According to rev-vdW-DF2, the bond-breaking step BH₃* → BH₂* + hydrogen adatom on molybdenum (110) with a preadsorbed (CH₃)₃CN density of 2.9 nm⁻² (1.75 nm² cell) (remark: this method missed its lab check on clean surfaces' barriers; the barrier may be too high, as the path starts above the reactants' lowest state; any barrier to entering the layer is left out) has an energy of the transition state relative to the gas-phase reactant of -2.46 eV. According to RPBE//rev-vdW-DF2, the elementary step Al(CH₃)₂F* + * → Al(CH₃)₂* + F* on Ru(0001) (remark: only an estimate, as no saddle converged; a reactant or product has no intact minimum) has an energy of the transition state relative to the gas-phase reactant of 0.39 eV.